{"formula": "SiO2(101) (α-cristobalite, 4.9 single silanols/nm²)", "case": "band of the wag of SiH2 bonded to I and O (mixed with the bend of OH bonded to Si; one mode per cell) at the reacting site after the step O-H* + SiH2I2 → O-SiH2I* + HI, cell area 1.6 nm²", "xc": "rev-vdW-DF2", "remark": "such values missed their lab check in r2SCAN+rVV10; the product may have lower forms", "harmonic frequency ω [1/cm]": 834}